Computed values

DFT-r2SCAN run on Sr2HfTiO6 (Pmm2) finished: mean electron mass = 1.34 m_e